Calculated properties

amorphous 2:2:1 indium-gallium-zinc oxide, O atom (bonded to 2 In and 2 Ga; 2.52 Å from the defect) at interstitial H (charge -1; as H on metal; nearest metals Ga at 1.8 Å, In at 1.9 Å, Ga at 2.8 Å, In at 3.1 Å and In at 3.3 Å) by HSE06 on r2SCAN geometries (remark: such values missed their lab check; a learned potential made the glass; usually not the lowest form at this charge; the sign means little, as η is near 1) => ¹⁷O C_Q 1.43 MHz
a-InGaZnO₄ (low density, 4.75 g/cc), O atom (bonded to 2 In and 1 Ga; 3.45 Å from the defect) at an O vacancy (charge +2; the missing O was bonded to 3 In; nearest metals In at 2.2 Å, In at 2.3 Å, In at 2.6 Å, Ga at 3.3 Å and Zn at 3.7 Å) by r2SCAN (remark: such values missed their lab check; a learned potential made the glass; includes a lasting rearrangement of the glass) => ¹⁷O C_Q 4.01 MHz, asymmetry parameter of the nuclear quadrupole interaction 0.62
Ga₂O₃ in the amorphous phase, O atom (bonded to 3 Ga; 2.92 Å from the defect) at interstitial H (charge +1; as a hydroxyl; nearest metals Ga at 2.3 Å, Ga at 2.3 Å, Ga at 2.8 Å, Ga at 2.8 Å and Ga at 3.2 Å) by r2SCAN (remark: such values missed their lab check; a learned potential made the glass) => ¹⁷O C_Q 3.85 MHz, asymmetry parameter of the nuclear quadrupole interaction 0.19
amorphous 3:1:2 indium-gallium-zinc oxide, O atom (bonded to 2 In and 1 Ga; 3.96 Å from the defect) at an O vacancy holding one H (charge +1; as H on metal; the missing O was bonded to 2 In and 1 Ga; nearest metals Ga at 1.8 Å, In at 2.2 Å, In at 2.4 Å, Ga at 3.4 Å and Zn at 3.5 Å) by HSE06 on r2SCAN geometries (remark: such values missed their lab check; a learned potential made the glass; the sign means little, as η is near 1) => ¹⁷O C_Q -5.53 MHz
amorphous 2:1:2 indium-gallium-zinc oxide, O atom (bonded to 3 In; 3.94 Å from the defect) at interstitial H (charge +1; as a hydroxyl; nearest metals Ga at 2.4 Å, In at 2.4 Å, In at 2.7 Å, Zn at 2.8 Å and Zn at 3.0 Å) by LAK on r2SCAN geometries (remark: such values missed their lab check; a learned potential made the glass) => ¹⁷O C_Q 4.41 MHz
amorphous 1:3:6 indium-gallium-zinc oxide, O atom (bonded to 1 Ga and 2 Zn; 2.88 Å from the defect) at interstitial H (charge -1; as H on metal; nearest metals Ga at 1.6 Å, Ga at 2.3 Å, Zn at 2.6 Å, Zn at 3.1 Å and Zn at 3.3 Å) by HSE06 on r2SCAN geometries (remark: such values missed their lab check; a learned potential made the glass; usually not the lowest form at this charge) => ¹⁷O C_Q 5.66 MHz
amorphous 4:2:3 indium-gallium-zinc oxide, O atom (bonded to 2 In and 2 Zn; 2.67 Å from the defect) at an O vacancy holding one H (charge -1; as H on metal; the missing O was bonded to 2 In and 2 Zn; nearest metals In at 2.1 Å, Zn at 2.2 Å, Zn at 2.3 Å, In at 2.4 Å and In at 2.8 Å) by r2SCAN (remark: such values missed their lab check; a learned potential made the glass; it may ionize in a larger cell; metals trap two of the electrons, and in HSE06 such forms are almost never as stable as charge +1) => ¹⁷O C_Q 2.87 MHz, asymmetry parameter of the nuclear quadrupole interaction 0.70
amorphous In-Ga-Zn oxide (In:Ga:Zn = 1:3:2), O atom (bonded to 2 Ga and 1 Zn at 1.82 to 1.92 Å), defect-free, quenched sample 3 by r2SCAN with semicore states (remark: such values missed their lab check; a learned potential made the glass) => ¹⁷O C_Q 4.90 MHz